{"compound": "Ag2CdSiSSe3", "space_group": "Cm", "method": "DFT-PBEsol", "bulk modulus B0 [GPa]": 59}
{"compound": "HgZn3S4", "space_group": "P-43m", "system": "substitutional Cd on the Hg site, substituted fraction x = 1/4", "method": "DD-RSH-CAM", "computed widest DOS gap near the Fermi level EF [eV]": 3.028, "computed E_LUMO − E_HOMO [eV]": 3.028}
{"compound": "beta-CoAl", "system": "substitutional B on the Al site, B doping level: 12.5%", "method": "DFT-r2SCAN", "remark": "doubtful: the k-mesh, or the interpolation on it, may be too coarse", "density of states within about 0.4 eV of the Fermi energy [states/eV per atom]": 0.457}
{"compound": "Ti4C3Bi (11-20) surface", "space_group": "R-3m", "system": "4.7 Å slab", "method": "DFT (LDA)", "remark": "doubtful: it includes the strain energy of another functional's geometry", "γ_surf [J/m²]": 2.85}
{"compound": "LaAu3Al3", "space_group": "Pmmn", "method": "PET-OMat-S (machine-learned potential)", "remark": "without LO-TO splitting", "top zone-centre optical mode [cm^-1]": 325}
{"compound": "SrCa2Al", "system": "thin film exposing the (110) face, approximately 8 Å thick, indexed in the unit cell of the ordered structure", "method": "DFT-r2SCAN", "density of states within about 0.2 eV of the Fermi energy [states/eV per atom]": 0.830}
{"compound": "HfVS2Se2", "system": "neutral Hf vacancy in a sheet, 36-atom supercell", "method": "DFT-PBEsol", "thickness between the outermost atoms [Å]": 3.264, "average displacement of first-nearest-neighbor atoms away from the defect site [Å]": -0.064, "max. displacement of host atoms [Å]": 0.357}
{"compound": "Zr8Au", "space_group": "I4/mmm", "method": "DFT-HSE06", "computed electronic band gap [eV]": 0.00}
{"compound": "InCl3", "system": "substitutional Y on the In site in a sheet, substituted fraction x = 1/8", "method": "DFT-PBEsol", "electron affinity [eV]": 4.19}
{"compound": "VW3CN3 (11-20) surface", "space_group": "P3m1", "system": "5.7 Å slab", "method": "DFT-HSE06", "remark": "doubtful: it includes the strain energy of another functional's geometry", "γ_surf [J/m²]": 2.77}
{"compound": "NbWS4", "space_group": "R3m", "system": "substitutional As on the S site (site 3 of 8), substituted fraction x = 1/24", "method": "HISS", "density of states within about 0.4 eV of the Fermi energy [states/eV per atom]": 0.302}
{"compound": "FePb2C6N6", "space_group": "P-3", "system": "2D sheet, 2L", "method": "LDA+U", "ionization potential [eV]": 5.07}
{"compound": "AgBi2O3F", "space_group": "P21/m", "system": "neutral Bi vacancy (next to 5 O), 28-atom supercell", "method": "DFT-r2SCAN", "average displacement of first-nearest-neighbor atoms away from the defect site [Å]": 0.246, "max. displacement of host atoms [Å]": 0.431}
{"compound": "VNb4O12", "space_group": "P1", "method": "HISS", "computed E_LUMO − E_HOMO [eV]": 4.242, "largest local spin magnetic moment μ_spin [μB]": 0.821}
{"compound": "CaMgAu4In2 (11-20) surface", "space_group": "R-3m", "system": "11.9 Å slab", "method": "DFT-PBEsol", "γ_surf [J/m²]": 0.79}
{"compound": "Pd5ZnSe", "space_group": "P4/mmm", "system": "substitutional Cu on the Pd site (12-fold site), substituted fraction x = 1/20", "method": "DFT-PBEsol", "density of states within about 0.4 eV of the Fermi energy [states/eV per atom]": 0.326}
{"compound": "LiScZrCoCu2Al3", "space_group": "Pm", "method": "DFT-HSE06", "remark": "doubtful: the cell and its end members may not have kept one structure", "excess enthalpy over a mechanical mixture of Amm2 Sc2ZrCoCu2Al3 and Amm2 Li2ZrCoCu2Al3 [meV/atom]": 36.06}
{"compound": "Zr3CuAl3Ge2", "space_group": "P-62m", "system": "neutral Ge vacancy, 27-atom supercell, referenced to the pure elements", "method": "TM", "remark": "doubtful: it includes the strain energy of another functional's geometry", "formation enthalpy [eV]": 3.24}
{"compound": "MoIn2SbO8", "space_group": "Cmmm", "method": "DFT-r2SCAN", "remark": "not the ground state", "largest local spin magnetic moment μ_spin [μB]": 0.591}
{"compound": "CaPd4Au8", "space_group": "C2/m", "system": "neutral Au interstitial, 26-atom supercell", "method": "DFT-r2SCAN", "density of states within about 0.4 eV of the Fermi energy [states/eV per atom]": 0.350}
{"compound": "LiBaP (11-20) surface", "space_group": "P63/mmc", "system": "9.0 Å slab", "method": "WC", "remark": "doubtful: it includes the strain energy of another functional's geometry", "γ_surf [J/m²]": 0.78}
{"compound": "Cs2KRhCl6 (110) surface", "space_group": "Fm-3m", "system": "7.4 Å slab", "method": "DFT-PBEsol", "electron affinity [eV]": 3.58}
{"compound": "Fe7Co2", "space_group": "P-3m1", "method": "DFT-PBEsol", "density of states within about 0.2 eV of the Fermi energy [states/eV per atom]": 0.652, "near-EF spin polarization [%]": 17.01, "largest local spin magnetic moment μ_spin [μB]": 2.591}
{"compound": "La2Pd6P", "system": "thin film exposing the (0001) face, approximately 11 Å thick, indexed in the unit cell of the ordered structure", "method": "WC", "work function [eV]": 4.28}